Sc2PtSn (P4/mmm), (110)-oriented surface, 9.3 Å thick layer | optPBE-vdW (remark: doubtful: it includes the strain energy of another functional's geometry) | surface energy 0.95 J/m²